Simulation summary

crystal & symmetry & system & theory & complexity factor (n-type, 10²⁰ carriers/cm³, 300 K) & n-type power factor anisotropy at 300 K (best-axis peak over worst-axis value at the same doping) & N_v*K* for holes (p = 10²⁰ cm⁻³, T = 300 K) & p-type power factor anisotropy at 300 K (best-axis peak over worst-axis value at the same doping) \\
\hline
ZnGaSbTe & P3m1, no. 156 & temperature: 300, doping: 20 & r2SCAN & 2.4 & 1.5 & 0.3 & 57.1 \\